Computed values

PBEsol+U run on NbVMoO8 (space group #8) finished: me* = 1.10 m0
WC run on LiZrRhSn (space group #216) finished: me* = 2.64 m0
DFT (PBEsol) run on SnZrCl6 (space group R-3) finished: me* = 0.64 m0
DFT (PBEsol) run on Li2GeSe3 (space group #44) finished: me* = 0.33 m0
DFT (PBEsol) run on K2HfBrI5 (space group #107) (remark: doubtful) finished: me* = 0.85 m0
DFT (PBEsol) run on ordered Mg0.6Zn0.4O (space group #166) finished: me* = 0.29 m0
HISS run on trigold nitride (Au3N) (space group #221) finished: me* = 0.19 m0
DFT (PBEsol) run on Mg2CdZnTe4 (space group #121) finished: me* = 0.12 m0
r2SCAN meta-GGA run on Pb4HgSTe4 (space group R3m) finished: me* = 0.20 m0
r2SCAN+D3(BJ)-ATM run on CdZn3W4O16 (space group #3) finished: me* = 1.58 m0
DFT-LDA run on BiSb3S4TeSe (space group Cm) finished: me* = 0.45 m0
r2SCAN+SOC run on CsAuC2 (space group P42/mmc) finished: me* = 0.38 m0
r2SCAN+SOC run on Na3VS3Se (space group #160) finished: me* = 3.07 m0
mTASK run on HgMn3Se3Te (space group P3m1) (remark: not the ground state) finished: me* = 0.13 m0
HSE06 hybrid DFT run on Ca2CdZn2Te5 (space group #119) finished: me* = 0.18 m0
r2SCAN meta-GGA run on SrSnN2 (space group I-42d) finished: me* = 0.25 m0